{"compound": "SrZn₂Al₂", "space_group": "P4/mmm, no. 123", "method": "WC", "remark": "without LO-TO splitting", "top optical phonon [cm⁻¹]": 310}
{"compound": "Nb₂CN", "space_group": "Amm2, no. 38", "method": "r2SCAN+rVV10", "density of states within about 0.4 eV of the Fermi level [states/eV per atom]": 0.362}
{"compound": "TiZrSeTe₃", "space_group": "P3m1, no. 156", "method": "PBEsol+DMFT", "largest lasting moment of a d shell in the paramagnet [μB]": 0.087, "largest instantaneous moment of a d shell [μB]": 1.510, "mass enhancement of the quasiparticles": 1.043}
{"compound": "InGa₃P₂As₂", "space_group": "Pm, no. 6", "method": "vdW-DF3-opt2", "remark": "doubtful: it includes the strain energy of another functional's geometry", "energy of formation [eV per atom]": -0.3}
{"compound": "SrSn3Se4", "space_group": "Pm-3m", "method": "PET-OMAD-S (machine-learned potential)", "volume [Å³ per atom]": 27}
{"compound": "Ag2HgSnS4", "space_group": "I-42m", "system": "+1% uniaxial strain along [001], other dimensions held", "method": "PBEsol", "lowest optical phonon at the zone centre (negative if imaginary) [cm⁻¹]": 29.07}
{"compound": "RbK2TlCl4", "space_group": "P2/m", "method": "SevenNet-l3i5 (machine-learned potential)", "volume [Å³ per atom]": 34}
{"compound": "BaAlAgGe₂", "space_group": "I4̄m2, no. 119", "system": "on the lattice of BaMgAgGe2", "method": "BEEF-vdW", "density of states within about 0.2 eV of the Fermi level [states/eV per atom]": 0.471}